DFT results

Crystal & Theory & d$_{min}$(Ir–Si), adsorbate Ir to surface Si [Å] & Shortest bond from adsorbate Ir to surface Ir [Å] & Length of the Ir–P bond in the adsorbed state [Å] & Length of the F–P bond in the adsorbed state [Å] \\
\hline
Ir(PF$_3$) adsorbed on Si-terminated IrSi(011) (axes b < a < c) & rev-vdW-DF2 & 2.28 & 2.65 & 2.17 & 1.58 \\